Simulation summary

With r2SCAN+rVV10, we obtain for the reaction O-H* + ZrBr4 → O-ZrBr3* + HBr (first ligand exchange) on α-cristobalite SiO2(101) with 4.9 single silanols per nm² (1.63 nm² cell) a top of the slab's occupied states referenced to vacuum before the step of -8.31 eV, an E$_{LUMO}$ − E$_{vac}$ of the slab before reaction of -1.59 eV, an ε$_{HOMO}$ of the product slab relative to the vacuum level after removal of any volatile product of -7.65 eV and a position of the reacted slab's lowest empty electronic state relative to E$_{vac}$ after release of any product gas of -3.63 eV.